First-principles data

When NaC9H7O7 in P-1 (under uniaxial strain of -1% in the [001] direction) is calculated with PBEsol, the calculated Eg is 3.27 eV.

We ran HSE06 on ordered Ba0.75Sr0.25NiO2 in Imm2 (+1% strain along [001], no Poisson relaxation) and found that its calculated Eg is 2.91 eV.